With r2SCAN on HSE06 geometries, we obtain for the complex formed by a substitutional In impurity at the Hf site and a substitutional F impurity at the O site in m-hafnia (charge -1, spin 1/2, on the O site with 3 Hf at a mean 2.08 Å, about C1 symmetry, nucleus: O with 2 Hf at 1.97 to 2.06 Å and 1 In at 2.16 Å, 2.16 Å from the atom with the most spin) (remark: this charge is never the stable one) an e²qQ/h for ¹⁷O of -1.51 MHz and a Voronoi atomic spin population ρ of 0.049 electrons. Calculations on the complex formed by a substitutional Ti impurity at the Zr site and a substitutional N impurity at the O site in m-zirconium dioxide (charge 0, spin 1/2, on the O site with 3 Zr at a mean 2.09 Å, about C1 symmetry, nucleus: O with 3 Zr at 2.14 to 2.23 Å and 1 Ti at 2.35 Å, 2.91 Å from the atom with the most spin) with r2SCAN on HSE06 geometries (remark: this charge is never the stable one) yield an e²qQ/h for ¹⁷O of -1.34 MHz and a Voronoi atomic spin population ρ of 0.020 electrons. Calculations on the complex formed by an O vacancy defect and a substitutional Y impurity at the Al site in α-aluminum oxide (space group No. 167) (charge -1, spin 1/2, about C1 symmetry, nucleus: O with 4 Al at 1.84 to 2.07 Å, 3.19 Å from the atom with the most spin) with r2SCAN on HSE06 geometries yield an e²qQ/h for ¹⁷O of 2.33 MHz and a Voronoi atomic spin population ρ of 0.054 electrons. Calculations on the complex formed by a substitutional Ta impurity at the Hf site and a substitutional La impurity at the Zr site in ordered Hf0.5Zr0.5O2 (space group No. 7) (polar orthorhombic phase, Hf and Zr in alternate (001) planes, charge -1, spin 1/2, about C1 symmetry, nucleus: O with 1 Ta at 2.14 Å, 2 Zr at 2.14 to 2.29 Å and 1 Hf at 2.20 Å, 2.14 Å from the atom with the most spin) with r2SCAN on HSE06 geometries (remark: the sign means little, as η is near 1) yield an e²qQ/h for ¹⁷O of -1.01 MHz.